Calculations on triclinic CaCuW2O8 (P-1) with r2SCAN+U yield a maximum spin moment within an atomic sphere of 0.70 Bohr magnetons.
Calculations on rhombohedral BaFe2Nb2(PO4)6 (R3) with r2SCAN+U shifted to the HSE06 gap yield a lowest photon energy with direct absorption coefficient α_dir ≥ 1 μm⁻¹ of 4.20 eV, a calculated blueshift of the absorption onset from the bandgap of 0.03 eV, a lowest photon energy with direct absorption coefficient α_dir ≥ 10 μm⁻¹ of 4.42 eV, an α at 589 nm (direct transitions only) of 0.00 per μm and a theoretical maximum power conversion efficiency of a 0.5 μm thick solar cell from direct absorption of 0.0 %.
Calculations on Bi2ZnPdO6 (R3) with r2SCAN + spin-orbit coupling yield a spin splitting of the valence band of 0.00 meV, a spin splitting Δ_CB of 3 meV and a k-linear conduction-band spin-splitting coefficient of 0.18 eV Å.
With r2SCAN meta-GGA, we obtain for trigonal Rb3AgHg2F9 (P-3m1) a formation energy per atom of -2.1 eV per atom.
With r2SCAN+rVV10 shifted to the HSE06 gap, we obtain for monoclinic Cs2Ge3Br8 (C2/m) a n(0) of 2.05, an ε_∞ of 4.20, a n at 589 nm of 2.15, a Δn (long-wavelength limit) of 0.048, a birefringence at 589 nm of 0.063 and an Abbe number of 14.
Calculations on tetragonal Sr3GeO5 (I4/mcm) with HSE06 hybrid DFT yield a calculated min. direct gap of 4.40 eV and a calculated SOC-corrected band gap of 4.40 eV.
Calculations on Ta2PdTe5 (Cmcm) with r2SCAN+rVV10 yield an avg. Bader vol. (Pd) of 19.3 Å3, an avg. Bader vol. (Ta) of 15.1 Å3 and an avg. Bader vol. (Te) of 34.3 Å3.
Calculations on monoclinic RbLiPbS2 (C2/m) with HSE06 hybrid DFT yield a calculated band-gap energy of 2.5 eV.